DFT (r2SCAN) gives TlPb3 (Pm-3m) a crystal density of 11.16 g/cm³, a decomposition energy (negative if stable) of 10 meV per atom, a cohesive energy of the solid of 2.64 eV per atom and a N(EF) of 0.59 per eV per atom.
When Ag2HgI4 (tetragonal, I-4) is measured, the density is 6.1 g/cm³. DFT (r2SCAN) gives tetragonal Ag2HgI4 (silver tetraiodomercurate) (I-42m, No. 121) a crystal density of 5.69 g/cm³, a decomposition energy (negative if stable) of -3 meV per atom and a cohesive energy of the solid of 1.94 eV per atom.
r2SCAN+D4 predicts that tetragonal HoOI (P4/nmm, No. 129) has a crystal density of 7.25 g/cm³ and a decomposition energy (negative if stable) of -135 meV per atom.
As measured, SrAl4 (I4/mmm) has a density of 2.948 g/cm³ (X-ray density). DFT (r2SCAN) gives tetragonal SrAl4 (I4/mmm, No. 139) a crystal density of 2.92 g/cm³, a decomposition energy (negative if stable) of -68 meV per atom, a cohesive energy of the solid of 3.49 eV per atom and a N(EF) of 0.25 per eV per atom.
r2SCAN+rVV10 gives KSbTe (Cmme) a crystal density of 4.32 g/cm³, a decomposition energy (negative if stable) of 270 meV per atom, a cohesive energy of the solid of 2.53 eV per atom and a N(EF) of 0.47 per eV per atom.
DFT (r2SCAN) gives orthorhombic CsKAu (Cmcm, No. 63) a crystal density of 4.07 g/cm³, a decomposition energy (negative if stable) of 18 meV per atom, a cohesive energy of the solid of 1.89 eV per atom and a N(EF) of 0.34 per eV per atom.
DFT (r2SCAN) predicts that ZnAl2 (Immm) has a crystal density of 4.23 g/cm³, a cohesive energy of the solid of 2.84 eV per atom and a N(EF) of 0.357 per eV per atom.
Experimentally, NaBiSe2 (NaCl type, disordered cations, Fm-3m) has a density of 6.4 g/cm³ (powder, pycnometer). r2SCAN+rVV10 predicts that NaBiSe2 (I41/amd) has a crystal density of 6.25 g/cm³, a decomposition energy (negative if stable) of 33 meV per atom and a cohesive energy of the solid of 3.10 eV per atom.
DFT (r2SCAN) predicts that BeB2N2 (R-3m) has a crystal density of 2.76 g/cm³, a cohesive energy of the solid of 5.67 eV per atom and a N(EF) of 0.092 per eV per atom.
DFT (r2SCAN) gives RbAsH2 (Pc) a crystal density of 3.16 g/cm³ and a cohesive energy of the solid of 2.37 eV per atom.
r2SCAN+rVV10 gives Hg3MoO2F4 (C2) (no spin) a crystal density of 7.96 g/cm³ and a cohesive energy of the solid of 3.54 eV per atom.
r2SCAN+rVV10 predicts that orthorhombic K3NaS3Cl2 (Pmn21, No. 31) has a crystal density of 2.07 g/cm³, a decomposition energy (negative if stable) of 68 meV per atom and a cohesive energy of the solid of 3.21 eV per atom.